Computed values

At the GGA-PBEsol level, NbScBa2O6 (P4/mmm) (P4/mmm-type order, 67% pairs of dissimilar atoms) shows a ΔE vs. Fm-3m order of 20.11 meV atom⁻¹.
According to PET-MAD-S 1.6 (machine-learned potential), AgCs2SbBr6 (P4/mmm) (P4/mmm-type order, 33% pairs of dissimilar atoms) has a ΔE vs. Fm-3m order of 32.98 meV atom⁻¹.